HSE06 run on GePb2Te3 (P-3m1) (remark: doubtful) finished: hole effective mass (harmonic mean over directions) = 0.105 m0